| Crystal | Symmetry | Method | Atomic volume [Å^3/atom] |
|---|---|---|---|
| ordered In₀.₇₅Ga₀.₂₅P | Amm2 | r2SCAN | 24.3 |